First-principles data

DFT-PBE run on famatinite-type Cu3SbSe4 finished: lattice constant a = 5.727 Å, lattice constant c = 11.42 Å; vs observed: a = 5.654, c = 11.256 Å (298 K)
r2SCAN+rVV10 run on Ge2Sb4SeTe7 [P1, no. 1], Bi replacing Sb (site 3 of 4), substituted fraction x = 1/8 finished: lattice constant a = 4.223 Å, lattice constant b = 7.303 Å, lattice constant c = 14.16 Å, mean distance from the doped site to its 6 nearest neighbours = 3.099 Å, change in volume per atom = 0.633 %
DFT-r2SCAN run on CaB6 (calcium hexaboride) [Pm-3m, no. 221], C replacing B, 2.08% C-doped finished: lattice constant a = 4.127 Å, mean distance from the doped site to its 5 nearest neighbours = 1.669 Å, change in volume per atom = -0.948 %
DFT-PBE run on MgGeN2 (magnesium germanium nitride) [P3m1, no. 156], Si replacing Ge, substituted fraction x = 1/9 finished: lattice constant a = 3.230 Å, lattice constant c = 5.405 Å, mean distance from the doped site to its nearest neighbour = 1.667 Å, change in volume per atom = -1.156 %
DFT-r2SCAN run on Ta5NbC3N3 [Amm2, no. 38] finished: lattice constant a = 5.873 Å, lattice constant b = 9.149 Å, lattice constant c = 5.273 Å, density = 12.61 g/cm³, mean distance to the nearest neighbour = 2.107 Å, shortest distance between two atoms = 2.046 Å
DFT-r2SCAN run on Ti2N2O [Cmc2_1, no. 36] finished: lattice constant a = 10.06 Å, lattice constant b = 6.018 Å, lattice constant c = 5.424 Å
DFT-PBEsol run on WCr3O8 [Cmmm, no. 65] finished: lattice constant a = 6.332 Å, lattice constant b = 6.469 Å, lattice constant c = 5.851 Å
DFT-PBEsol run on Cd8Zn4Se5S3Te4 [P1, no. 1] finished: lattice constant a = 8.098 Å, lattice constant b = 8.501 Å, lattice constant c = 10.99 Å
DFT-PBEsol run on TiSnSe4, ultrathin sheet finished: lattice constant a = 3.583 Å, lattice constant b = 6.513 Å, height between the outermost atoms = 3.149 Å
DFT-PBEsol run on MgZnO2 [P3m1], F substituting for O (site 6 of 6), 1 in 18 finished: lattice constant a = 3.275 Å, lattice constant c = 15.61 Å, mean distance from the doped site to its 4 nearest neighbours = 2.178 Å, change in volume per atom = 1.827 %
DFT-PBEsol run on PdAuSn8 [C2, no. 5], Sb replacing Sn (site 2 of 2), substituted fraction x = 1/24 finished: lattice constant a = 6.525 Å, lattice constant b = 11.49 Å, lattice constant c = 6.462 Å, mean distance from the doped site to its 4 nearest neighbours = 2.931 Å, change in volume per atom = 0.034 %
PBE+D3(BJ) run on PbSnO2 [P4/nmm, no. 129] finished: lattice constant a = 3.929 Å, lattice constant c = 9.811 Å, density = 7.850 g/cm³, mean distance to the nearest neighbour = 2.276 Å, mean spacing of the layers = 4.905 Å
DFT (LDA) run on WMoB4 [R3m, no. 160] finished: lattice constant a = 2.987 Å, lattice constant c = 20.79 Å
PBE+D3(BJ) run on TiSn2Se6 [R-3, no. 148] finished: lattice constant a = 6.586 Å, lattice constant c = 17.24 Å, density = 5.841 g/cm³, mean distance to the nearest neighbour = 2.617 Å, mean spacing of the layers = 5.745 Å
DFT-PBE run on In3PAsSb [P3m1] finished: lattice constant a = 4.426 Å, lattice constant c = 10.88 Å, density = 5.149 g/cm³, mean distance to the nearest neighbour = 2.662 Å, shortest distance between two atoms = 2.592 Å
DFT-PBEsol run on TaGa3 [I4/mmm, no. 139] finished: lattice constant a = 3.792 Å, lattice constant c = 8.659 Å; vs observed: a = 3.796, c = 8.704 Å (D022)
DFT-PBE run on TaNbAsP [Imm2, no. 44], Si replacing As, substituted fraction x = 1/9 finished: lattice constant a = 3.374 Å, lattice constant b = 3.434 Å, lattice constant c = 11.55 Å, mean distance from the doped site to its 6 nearest neighbours = 2.600 Å, change in volume per atom = -0.238 %
DFT-PBEsol run on Al2Cu [P-3m1, no. 164], Sn replacing Al, substituted fraction x = 1/18 finished: lattice constant a = 2.893 Å, lattice constant c = 6.139 Å, mean distance from the doped site to its 12 nearest neighbours = 2.878 Å, change in volume per atom = 2.560 %
DFT-PBE run on high-temperature tetragonal niobium oxyphosphate finished: lattice constant a = 6.481 Å, lattice constant c = 4.193 Å, density = 3.845 g/cm³, mean distance to the nearest neighbour = 1.603 Å, mean distance from P to its 4 nearest neighbours = 1.540 Å
DFT-PBE run on Ge5Si3 [Cm, no. 8] finished: lattice constant a = 27.16 Å, lattice constant b = 3.983 Å, lattice constant c = 6.883 Å
DFT (LDA) run on Fe2CoNi [P4/mmm, no. 123] finished: lattice constant a = 2.414 Å, lattice constant c = 6.888 Å, density = 9.490 g/cm³, mean distance to the nearest neighbour = 2.404 Å, shortest distance between two atoms = 2.400 Å
DFT-PBEsol run on RhCo2, slab cut parallel to the (001) plane, slab thickness ca. 12 Å, Miller indices {110} referred to the underlying cubic lattice finished: lattice constant a = 2.581 Å, lattice constant b = 3.539 Å, mean distance to the nearest neighbour = 2.459 Å, height between the outermost atoms = 9.909 Å
DFT-PBEsol run on Pb2ZrTiO6 [P4mm] finished: lattice constant a = 3.989 Å, lattice constant c = 8.436 Å
DFT-PBE run on FeSi-type cobalt monosilicide finished: lattice constant a = 4.431 Å; vs observed: a = 4.444 Å (B20)